Simulation summary

amorphous HfO2 bearing 6.7 OH groups per square nanometer, surface O atom (bonded to H and 2 Hf, and to Hf of the adsorbate; donating an H bond to O; 2.6 Å below the adsorbate-free surface's top heavy atom) beside intact adsorbed Hf(OMe)4, coverage 0.84 per nm² by r2SCAN on r2SCAN+rVV10 geometries (remark: one small patch, and a learned potential made the glass) → ground-state QTAIM charge of O -1.35 e, final-state Bader charge of O, including the core-hole charge -0.82 e
hydroxylated α-Al2O3(0001), with 15.3 bridging OH per nm², surface O atom (bonded to 2 Al, and to Mo of the adsorbate; 0.1 Å below the adsorbate-free surface's top heavy atom; one of 2 alike) beside the adsorbed product of the step O-H* + O-MoF5* → (O)2MoF4* + HF (earlier: MoF6 binds at O-H and loses F as HF), coverage 0.73 per nm² by r2SCAN on r2SCAN+rVV10 geometries (remark: the product may have lower forms) → ground-state QTAIM charge of O -1.24 e, final-state Bader charge of O, including the core-hole charge -0.80 e
amorphous SiO2 bearing 4.1 OH groups per square nanometer, surface O atom (bonded to Si, and to Ga of the adsorbate; 0.4 Å below the adsorbate-free surface's top heavy atom) beside the adsorbed product of the step O-H* + (O)2GaEt* → (O)3Ga* + C2H6 (earlier: GaEt3 binds at O-H and loses Et as C2H6, then the grafted group loses Et as C2H6 to another O-H), coverage 0.69 per nm² by r2SCAN on r2SCAN+rVV10 geometries (remark: one small patch, and a learned potential made the glass; the surface is metastable, as it has a lower form; the product may have lower forms) → ground-state QTAIM charge of O -1.42 e, final-state Bader charge of O, including the core-hole charge -0.80 e
clean amorphous InGaZnO4, surface O atom (bonded to 2 Ga, and to Zn of the adsorbate; 0.3 Å below the adsorbate-free surface's top heavy atom) beside intact adsorbed ZnMe2, coverage 0.86 per nm² by r2SCAN on r2SCAN+rVV10 geometries (remark: one small patch, and a learned potential made the glass; at best metastable, as a reacted form is lower) → ground-state QTAIM charge of O -1.24 e, final-state Bader charge of O, including the core-hole charge -0.76 e